Computed values

| compound | symmetry | system | method | remark | result |
|---|---|---|---|---|---|
| orthorhombic LaGeN2F | Cmcm, orthorhombic | -0.8% [100] uniaxial strain | DFT-PBEsol | - | energy relative to the unstrained cell 0.356 meV/atom; uniaxial stress, positive in tension -0.932 GPa |
| rhombohedral Be2Mg2Se3Te | R3m, rhombohedral | +2% [1-100] uniaxial strain | DFT (LDA) | - | energy relative to the unstrained cell 1.806 meV/atom; uniaxial stress, positive in tension 1.306 GPa |
| RhAsSe | P213 | +1.5% biaxial strain in the (111) plane | PET-OMAD-S (machine-learned potential) | - | energy relative to the unstrained cell 5.575 meV/atom; mean in-plane stress, positive in tension 3.298 GPa |
| dolomite (CaMgC2O6) | - | ε = +1.5% along [0001], all other strain components zero | DFT-PBEsol | - | energy relative to the unstrained cell 0.540 meV/atom; uniaxial stress, positive in tension 1.614 GPa |
| trigonal HfPtSe3Te | P3m1, trigonal | +1.5% biaxial strain parallel to (0001) | HSE06+D3(BJ) | - | energy relative to the unstrained cell 5.131 meV/atom; mean in-plane stress, positive in tension 2.347 GPa |
| zinc-blende beryllium monoxide | - | +1.5% biaxial strain parallel to (001) | DFT-r2SCAN | - | energy relative to the unstrained cell 3.263 meV/atom; mean in-plane stress, positive in tension 5.348 GPa |
| CaScCu2Pb2 | P-3m1 | +1.5% biaxial strain in the (0001) plane, other dimensions held | DFT (LDA) | doubtful | energy relative to the unstrained cell 5.282 meV/atom |
| Sc2O2Se | P-3m1 | -3% uniaxial strain along [0001], other dimensions held | rVV10 | - | energy relative to the unstrained cell 9.826 meV/atom; uniaxial stress, positive in tension -7.129 GPa |
| GaAlB2P4 | Amm2 | -3% biaxial strain in the (001) plane, other dimensions held | vdW-DF2 | - | energy relative to the unstrained cell 22.93 meV/atom; mean in-plane stress, positive in tension -7.725 GPa |
| orthorhombic BaYCuSe3 | Cmcm, orthorhombic | -1% biaxial strain parallel to (001) | DFT-r2SCAN | - | energy relative to the unstrained cell 1.872 meV/atom; mean in-plane stress, positive in tension -1.175 GPa |
| rhombohedral Sb3Se2 | R-3m, rhombohedral | -3.6% biaxial strain parallel to (0001) | PBEsol+SOC | doubtful | energy relative to the unstrained cell 15.61 meV/atom |
| tetragonal Mg2CdZnO4 | I-42m, tetragonal | +1.6% biaxial strain parallel to (001) | DFT-PBEsol | - | energy relative to the unstrained cell 1.450 meV/atom; mean in-plane stress, positive in tension 1.101 GPa |
| 2H-WS2 | P63/mmc | +4.5% shear strain between [0001] and [1-100] | GFN1-xTB (tight binding) | doubtful: it relaxed to a cell whose proportions differ from the given one's by over 8% | energy relative to the unstrained cell 1.211 meV/atom; shear stress 0.447 GPa |
| 27R-SiC | R3m | -1% uniaxial strain along [0001] | Tersoff (force field) | - | energy relative to the unstrained cell 1.735 meV/atom; uniaxial stress, positive in tension -5.388 GPa |
| tetragonal Pd2AuZn3 | P4/mmm, tetragonal | +1% biaxial strain parallel to (001) | PET-OMAD-S (machine-learned potential) | - | energy relative to the unstrained cell 0.617 meV/atom; mean in-plane stress, positive in tension 0.661 GPa |
| monoclinic palladium diselenide | P2_1/c, monoclinic | +2% biaxial strain parallel to (001) | rVV10 | - | energy relative to the unstrained cell 3.481 meV/atom; mean in-plane stress, positive in tension 1.277 GPa |
| wolframite-type magnesium molybdate | - | -1.2% biaxial strain parallel to (001) | DFT-PBEsol | - | energy relative to the unstrained cell 2.402 meV/atom; mean in-plane stress, positive in tension -2.993 GPa |
| AlN | F-43m | +1% biaxial strain in the (001) plane | DFT-r2SCAN | - | energy relative to the unstrained cell 1.793 meV/atom; mean in-plane stress, positive in tension 2.875 GPa |
| trigonal SrMg2N2 | P-3m1, trigonal | -1.5% [1-100] uniaxial strain | OFR2 | - | energy relative to the unstrained cell 1.815 meV/atom; uniaxial stress, positive in tension -2.670 GPa |
| trigonal InGa5Bi6 | P3m1, trigonal | -2% biaxial strain parallel to (0001) | DFT-PBEsol | doubtful | energy relative to the unstrained cell 6.482 meV/atom |
| trigonal GaAl2NP2 | P3m1, trigonal | -0.5% biaxial strain parallel to (0001) | PET-OMAD-S (machine-learned potential) | - | energy relative to the unstrained cell 0.519 meV/atom; mean in-plane stress, positive in tension -0.994 GPa |
| orthorhombic AlBNP | Pmm2, orthorhombic | -3% biaxial strain parallel to (010) | DFT-r2SCAN | doubtful | energy relative to the unstrained cell 14.62 meV/atom |
| orthorhombic B4PAs2Sb | Pmm2, orthorhombic | +0.5% biaxial strain parallel to (100) | PET-OMat-S (machine-learned potential) | - | energy relative to the unstrained cell 0.664 meV/atom; mean in-plane stress, positive in tension 1.499 GPa |
| trigonal GaAl3As2Sb2 | P3m1, trigonal | [0001]–[11-20] shear strain: +1.12% | DFT (LDA) | - | energy relative to the unstrained cell 0.260 meV/atom; shear stress 0.300 GPa |